Computed values

1. trigonal AlGa<sub>3</sub>N<sub>4</sub> (P3m1, #156), -2.25% axial strain along [11-20] at fixed cross-section: AM05 hole mass (harmonic mean over directions) 0.508 m_e, energy relative to the unstrained cell 6.292 meV/atom, uniaxial stress, positive in tension -8.105 GPa
2. HgPNI2 (Amm2), at 3 GPa: DFT-LDA hole mass (harmonic mean over directions) 0.705 m_e
3. orthorhombic AlB<sub>2</sub>N<sub>3</sub> (Cmc2<sub>1</sub>, #36), ε<sub>biax</sub> = -0.8% in the (010) plane: r²SCAN (remark: doubtful) hole mass (harmonic mean over directions) 1.048 m_e
4. ScIn2AlO6 (Cm), +2% biaxial strain in the (010) plane: r2SCAN+D3(BJ) hole mass (harmonic mean over directions) 2.573 m_e, energy relative to the unstrained cell 9.895 meV/atom, mean in-plane stress, positive in tension 6.657 GPa
5. rhombohedral GeSi<sub>9</sub> (R3m, #160), ε<sub>biax</sub> = +1.5% in the (0001) plane: DFT-LDA hole mass (harmonic mean over directions) 0.215 m_e, energy relative to the unstrained cell 5.884 meV/atom, mean in-plane stress, positive in tension 3.107 GPa
6. tetragonal Cs<sub>3</sub>MgBr<sub>5</sub> (I4/mcm, #140): GGA-PBEsol (remark: doubtful) hole mass (harmonic mean over directions) 2.370 m_e
7. antiferrodistortive STO, ε<sub>biax</sub> = -1% in the (001) plane: AM05+U (remark: doubtful) hole mass (harmonic mean over directions) 1.598 m_e
8. tetragonal AlB<sub>3</sub>N<sub>4</sub> (P-4m2, #115), (110) in-plane biaxial strain of +3%, no out-of-plane cell relaxation: SCAN hole mass (harmonic mean over directions) 0.729 m_e, energy relative to the unstrained cell 29.30 meV/atom, mean in-plane stress, positive in tension 21.58 GPa
9. CdGePb2O4 (I4mm): r2SCAN+rVV10 hole mass (harmonic mean over directions) 2.293 m_e
10. trigonal Cs<sub>2</sub>CuGaCl<sub>6</sub> (P-3m1, #164): GGA-PBEsol (remark: doubtful) hole mass (harmonic mean over directions) 7.569 m_e
11. LaScO3 (P3m1): GGA-PBE hole mass (harmonic mean over directions) 2.005 m_e
12. orthorhombic SnSiO<sub>4</sub> (Cmmm, #65): GGA-PBEsol hole mass (harmonic mean over directions) 1.338 m_e
13. orthorhombic LiBiI<sub>4</sub> (Imma, #74), ε<sub>biax</sub> = +0.5% in the (001) plane: PBE+D3(BJ) (remark: doubtful) hole mass (harmonic mean over directions) 0.799 m_e
14. hexagonal CdS (cadmium sulphide) (P6<sub>3</sub>mc, #186): GGA-PBEsol hole mass (harmonic mean over directions) 0.287 m_e; vs measured: CdS (wurtzite, P63mc): hole mass 0.8 m_e
15. rhombohedral Al<sub>5</sub>P<sub>4</sub>As (R3m, #160): GGA-PBEsol hole mass (harmonic mean over directions) 0.355 m_e
16. InGaAlP3 (P3m1): LAK hole mass (harmonic mean over directions) 0.329 m_e
17. TiSi2O6 (C222): GGA-PBE hole mass (harmonic mean over directions) 2.060 m_e
18. orthorhombic Nb<sub>2</sub>O<sub>5</sub> (niobium(V) oxide) (Pbam, #55), ε<sub>biax</sub> = +1.5% in the (010) plane: GGA-PBE (remark: doubtful) hole mass (harmonic mean over directions) 5.657 m_e
19. trigonal SrZnO<sub>2</sub> (strontium zinc oxide) (P3m1, #156), at 0.5 gigapascals: GLLB-SC (remark: doubtful) hole mass (harmonic mean over directions) 2.659 m_e
20. Al1 Ba4 Sc1 Se10 Y2 (No. 8): optB88-vdW hole mass (harmonic mean over directions) 0.493 m_e
21. monoclinic In<sub>3</sub>Ga<sub>2</sub>Al<sub>3</sub>P<sub>8</sub> (Cm, #8), ε<sub>biax</sub> = -0.75% in the (001) plane: GGA-PBEsol hole mass (harmonic mean over directions) 0.248 m_e, energy relative to the unstrained cell 1.279 meV/atom, mean in-plane stress, positive in tension -1.197 GPa
22. WMo3O12 (Pm), -1.2% uniaxial strain along [100]: GGA-PBEsol hole mass (harmonic mean over directions) 1.695 m_e
23. trigonal SnSiC<sub>2</sub> (P3m1, #156), -2% strain applied along the [0001] axis: GGA-PBEsol hole mass (harmonic mean over directions) 0.480 m_e, energy relative to the unstrained cell 6.833 meV/atom, uniaxial stress, positive in tension -8.147 GPa
24. monoclinic Hf<sub>2</sub>ZrTiO<sub>8</sub> (Pm, #6), (001) in-plane biaxial strain of -2.4%, no out-of-plane cell relaxation: GGA-PBEsol hole mass (harmonic mean over directions) 1.718 m_e, energy relative to the unstrained cell 16.43 meV/atom, mean in-plane stress, positive in tension -10.25 GPa